Simulation summary

With r2SCAN+rVV10, we obtain for SiH3(NSi2H6) adsorbed on a full inhibitor layer of (dimethylamino)trimethylsilane (bound by SiMe3(NMe2) → SiC5H14N* + ½ H2; 2.0 per nm²) on clean (110) facet of W (1.48 nm² supercell) (remark: the inhibitors move aside, over an unknown barrier) a shortest distance from the molecule's Si to the surface's W of 2.47 Å, a height of the precursor's Si above the undisturbed layer's top heavy atom of -3.0 Å and a net Bader charge of the adsorbed molecule of -0.94 e.